Calculated properties

According to r2SCAN, Sr2MnGeO6 in Fm-3m has a total magnetic moment per atom of 0.00 μB/atom.
At the r2SCAN level, Mn2Ni6H in P4/mmm shows a total magnetic moment per atom of 1.21 μB/atom.
At the r2SCAN level, U3P3S in Cc shows a total magnetic moment per atom of 1.00 μB/atom.
According to PBE, LiAgAl2S4 in Pc has a total magnetic moment per atom of 0.00 μB/atom.
At the r²SCAN+rVV10 level, NdSn4Sb5 in R-3m (remark: 4f moments left out) shows a total magnetic moment per atom of 0.00 μB/atom.
According to r2SCAN, RbSrTiNbO6 in Cm has a total magnetic moment per atom of 0.00 μB/atom.
At the r²SCAN+U level, La2CoRuO6 in P21/c shows a total magnetic moment per atom of 0.00 μB/atom.
According to r2SCAN, Ni2MnAl in I4/mmm has a total magnetic moment per atom of 1.21 μB/atom.
At the PBE level, HfCo2Si2 in I4/mmm shows a total magnetic moment per atom of 0.00 μB/atom.
According to PBE, UHTe in P4/nmm has a total magnetic moment per atom of 0.99 μB/atom.
At the r²SCAN+U level, Tl2MnPdF6 in Fm-3m shows a total magnetic moment per atom of 0.30 μB/atom.
According to r²SCAN+U, MoO(OH) in R3m has a total magnetic moment per atom of 0.00 μB/atom.